Computed values

Calculations on a neutral Bi atom on Si's site in H-passivated Si(001)-2×1 (2.36 nm² cell) with r2SCAN+rVV10 yield a Hirshfeld charge of the Bi atom (in the second atomic layer) of 0.13 e, a Hirshfeld charge of the Bi atom (in the third atomic layer (between the dimer rows)) of 0.15 e, a Hirshfeld charge of the Bi atom (in the third atomic layer (under a dimer row)) of 0.15 e, a Hirshfeld charge of the Bi atom (in the fourth atomic layer (between the dimer rows)) of 0.15 e, a Hirshfeld charge of the Bi atom (in the fourth atomic layer (under a dimer row)) of 0.14 e and a Hirshfeld charge of the Bi atom (in the sixth atomic layer) of 0.14 e.